r²SCAN on HSE06 geometries predicts that a defect pair of a titanium dopant on a zirconium site and a hafnium dopant on a zirconium site ($\mathrm{Ti_{Zr}}$–$\mathrm{Hf_{Zr}}$) in m-ZrO$_2$ (charge -1, spin 1/2, about C1 symmetry, nucleus: Zr with 7 O at 2.06 to 2.29 Å, 3.43 Å from the atom with the most spin) (remark: hardly checked against measurements for such a metal; the isotropic part is numerically unsure by about 3 MHz; the isotropic part lacks core polarization; in a test radical the isotropic part was over 25% off the all-electron value) has a ⁹¹Zr Fermi contact term A$_{iso}$ of -3.57 MHz.